compound & system & method & remark & result \\
\hline
aqueous In–Sb oxidation reaction between Br2 and the InCl2(H2O)–SbH2 molecular cluster model of InSb & 3 additional explicit water molecules, 1 M etchant, single-step oxidation & ωB97M-V/SMD//B3LYP-D4 & this method missed its lab check; the change with temperature is unreliable; rough, as its top isn't a saddle; B3LYP-D4 and ωB97M-V disagree, so the saddle may be misplaced; the metal has fewer neighbors than in many solids, so may react far more easily than its film; the metal may hold too few waters; ωB97M-V's barriers on metals are below measured ones & Gibbs energy barrier at 80 °C (largest rise from the reactants or any minimum reached first) 55.4 kJ/mol; log10 of the Eyring rate per bond in s⁻¹ (80 °C, 1 mol/L of etchant) 4.7 \\
aqueous cleavage of the Ge-S bond of Ge(OH)3-SGeH3 (a cluster model of sulfur-passivated germanium) by H2O2 (keeping its O-O bond) & extra explicit waters: 3, etchant: 1 M, mechanism: associative & ωB97M-V/SMD//B3LYP-D4 & this method missed its lab check; the change with temperature is unreliable & Gibbs energy barrier at 80 °C (largest rise from the reactants or any minimum reached first) 117.0 kJ/mol; log10 of the Eyring rate per bond in s⁻¹ (80 °C, 1 mol/L of etchant) -4.4 \\
HF2⁻-induced Si–N scission of Si(OSiH3)(NH2)2-NHSiH3 (SiON cluster model) in water & extra explicit waters: 3, etchant: 1 M, mechanism: associative & ωB97M-V/SMD//B3LYP-D4 & this method missed its lab check; the change with temperature is unreliable; probably overstates the barrier, as another protonated group would leave first; ωB97M-V's Si-N barriers are far below those from measured etch rates & Gibbs energy barrier at 80 °C (largest rise from the reactants or any minimum reached first) 88.1 kJ/mol; log10 of the Eyring rate per bond in s⁻¹ (80 °C, 1 mol/L of etchant) -0.2 \\
Si–N bond rupture upon HCl attack on the silicon nitride model compound Si(OH)3-NHSiH3 in aqueous media & with 3 extra water molecules treated explicitly, 1 mol L⁻¹ preassembled etchant, via an associative pathway & ωB97M-V/SMD//B3LYP-D4 & this method missed its lab check; the change with temperature is unreliable; ωB97M-V's Si-N barriers are far below those from measured etch rates & Gibbs energy barrier at 80 °C (largest rise from the reactants or any minimum reached first) 49.6 kJ/mol; log10 of the Eyring rate per bond in s⁻¹ (80 °C, 1 mol/L of preassociated etchant) 5.5 \\
Si–N scission of a water-solvated silicon nitride cluster (Si(NHSiH3)F2-NHSiH3) by HF in combination with the H3O⁺ cation & with 3 extra water molecules treated explicitly, 1 mol L⁻¹ preassembled etchant, via an associative pathway & ωB97M-V/SMD//B3LYP-D4 & this method missed its lab check; the change with temperature is unreliable; ωB97M-V's Si-N barriers are far below those from measured etch rates & Gibbs energy barrier at 80 °C (largest rise from the reactants or any minimum reached first) 52.9 kJ/mol; log10 of the Eyring rate per bond in s⁻¹ (80 °C, 1 mol/L of preassociated etchant) 5.0 \\
hydrolytic Si–Cl bond cleavage by aqueous acid (H3O⁺) in the SiH2(SiH3)–Cl cluster model of halogen-etched Si & extra explicit waters: 3, etchant: 1 M, mechanism: associative & ωB97M-V/SMD//B3LYP-D4 & this method missed its lab check; the change with temperature is unreliable; probably too high, as the hydronium must stay beside the bond & Gibbs energy barrier at 80 °C (largest rise from the reactants or any minimum reached first) 77.6 kJ/mol; log10 of the Eyring rate per bond in s⁻¹ (80 °C, 1 mol/L of etchant) 1.4; Gibbs energy barrier at 160 °C (largest rise from the reactants or any minimum reached first) 93.7 kJ/mol; log10 of the Eyring rate per bond in s⁻¹ (160 °C, 1 mol/L of etchant) 1.7 \\
the aqueous oxidation of the In-N bond of InCl2(H2O)-NH2 (a cluster model of InN) by H2O2 & 3 further explicit waters, etchant at 1 mol/L, multistep oxidation & ωB97M-V/SMD//B3LYP-D4 & this method missed its lab check; the change with temperature is unreliable; probably too high, as this functional overestimates saddles with a long O-O bond; the metal has fewer neighbors than in many solids, so may react far more easily than its film; the metal may hold too few waters; ωB97M-V's barriers on metals are below measured ones & Gibbs energy barrier at 80 °C (largest rise from the reactants or any minimum reached first) 143.7 kJ/mol; log10 of the Eyring rate per bond in s⁻¹ (80 °C, 1 mol/L of etchant) -8.4 \\
wet-etch step in which NH3 in water breaks the In-O bond of the In2O3 cluster model In(OH)2(H2O)-OIn(OH)2(H2O) & 3 additional explicit H₂O, etchant at 1 mol L⁻¹, path starting with binding of the new group at the metal center & ωB97M-V/SMD//B3LYP-D4 & this method missed its lab check; the change with temperature is unreliable; the metal has fewer neighbors than in many solids, so may react far more easily than its film; the metal may hold too few waters; ωB97M-V's barriers on metals are below measured ones; forms with a further bridge, which can be much lower, were left out & Gibbs energy barrier at 80 °C (largest rise from the reactants or any minimum reached first) 44.7 kJ/mol; log10 of the Eyring rate per bond in s⁻¹ (80 °C, 1 mol/L of etchant) 6.3 \\
aqueous cleavage of the Si-O bond of Si(OSiH3)2(SiH3)-OSiH3 (a cluster model of silicon's native oxide) by HF2⁻ & extra explicit waters: 3, etchant: 1 M, mechanism: associative & ωB97M-V/SMD//B3LYP-D4 & this method missed its lab check; the change with temperature is unreliable & Gibbs energy barrier at 80 °C (largest rise from the reactants or any minimum reached first) 62.8 kJ/mol; log10 of the Eyring rate per bond in s⁻¹ (80 °C, 1 mol/L of etchant) 3.6 \\
silicon–carbon bond scission by the OH⁻ ion in water for SiC or SiCO modeled as the cluster SiF3-CH2SiH3 & extra explicit waters: 3, etchant: 1 M, mechanism: associative & ωB97M-V/SMD//B3LYP-D4 & this method missed its lab check; the change with temperature is unreliable & Gibbs energy barrier at 80 °C (largest rise from the reactants or any minimum reached first) 138.9 kJ/mol; log10 of the Eyring rate per bond in s⁻¹ (80 °C, 1 mol/L of etchant) -7.7 \\
aqueous ring-opening hydrolysis of Si(OH)2NH(SiH2NH)2 (a cluster representing silicon nitride) via H3PO4-assisted Si–N cleavage at Si(OH)2-NH & extra explicit waters: 3, etchant: 1 M, mechanism: associative & ωB97M-V/SMD//B3LYP-D4 & this method missed its lab check; the change with temperature is unreliable; ωB97M-V's Si-N barriers are far below those from measured etch rates & Gibbs energy barrier at 80 °C (largest rise from the reactants or any minimum reached first) 51.0 kJ/mol; log10 of the Eyring rate per bond in s⁻¹ (80 °C, 1 mol/L of etchant) 5.3; Gibbs energy barrier at 160 °C (largest rise from the reactants or any minimum reached first) 66.8 kJ/mol; log10 of the Eyring rate per bond in s⁻¹ (160 °C, 1 mol/L of etchant) 4.9 \\
the aqueous cleavage of the Al-N bond of Al(OH)2(H2O)-NHAl(OH)2(H2O) (a cluster model of AlN) by HBr & 3 further explicit waters, etchant at 1 mol/L, its parts already together, direct path with no adduct & ωB97M-V/SMD//B3LYP-D4 & this method missed its lab check; the change with temperature is unreliable; the metal has fewer neighbors than in many solids, so may react far more easily than its film; the metal may hold too few waters; ωB97M-V's barriers on metals are below measured ones; forms with a further bridge, which can be much lower, were left out & Gibbs energy barrier at 80 °C (largest rise from the reactants or any minimum reached first) 67.2 kJ/mol; log10 of the Eyring rate per bond in s⁻¹ (80 °C, 1 mol/L of preassociated etchant) 2.9 \\